DFT results

At the RPBE at r²SCAN's lattice level, nitrogen at a substitutional site complexed with interstitial fluorine in diamond cubic Si (charge 0, C1 but nearly Cs symmetry, local vibrational mode: the highest of 3, mainly a stretch of Si-F) shows a harmonic wavenumber (64-site cell, one k-point) of 797 cm-1.
At the rev-vdW-DF2 level, the band of the scissor of CH2 bonded to C and N (mixed with the antisymmetric deformation of CH3 bonded to C; 2 modes per cell) at the reacting site after the step O-H* + O-Hf(NEtMe)3* → (O)2Hf(NEtMe)2* + HNEtMe (earlier: Hf(NEtMe)4 binds at O-H and loses NEtMe as HNEtMe) on a-SiO2 with 4.1 surface OH sites per nm² (1.5 nm² supercell) (remark: such values missed their lab check in r2SCAN+rVV10; one small patch, and a learned potential made the glass; the product may have lower forms) shows a harmonic wavenumber (intensity-weighted mean) of 1425 cm-1.